First-principles data

tetragonal ordered Sn0.25Ge0.75O2 (P-421m), (201)-oriented surface by r2SCAN -> surface energy per unit area 1.06 J m⁻²
tetragonal Cu2BeSnTe4 (I-4), (123)-oriented surface by r2SCAN+rVV10 (remark: may be polar) -> surface energy per unit area 0.56 J m⁻²
tetragonal ordered TiOs2Sn0.5Si0.5 (P4/mmm), (001)-oriented surface by r2SCAN -> surface energy per unit area 2.70 J m⁻²
monoclinic Y2MgNiO6 (P21/c), (010)-oriented surface, spin polarization neglected by r2SCAN -> surface energy per unit area 1.67 J m⁻²
rhombohedral Na4Sn2Ge3O12 (R-3c), (10-14)-oriented surface by r2SCAN -> surface energy per unit area 1.04 J m⁻²
orthorhombic Rb2ZnSnO4 (Pca21), (012)-oriented surface by r2SCAN -> surface energy per unit area 0.54 J m⁻²
orthorhombic TiMnCo (Imma), (001)-oriented surface by r2SCAN -> surface energy per unit area 2.50 J m⁻²
monoclinic Pb2HfO6 (P2/c), (311)-oriented surface by r2SCAN -> surface energy per unit area 1.08 J m⁻²
rhombohedral Ba4Ce3HfO12 (R-3c), (01-12)-oriented surface by r2SCAN -> surface energy per unit area 0.94 J m⁻²
orthorhombic CuAu (Pmma), (111)-oriented surface by r2SCAN -> surface energy per unit area 1.21 J m⁻²
orthorhombic WPtSi4 (Cmce), (100)-oriented surface by r2SCAN -> surface energy per unit area 1.44 J m⁻²
tetragonal Sc5MgCu4 (P4/m), (111)-oriented surface by r2SCAN -> surface energy per unit area 1.46 J m⁻²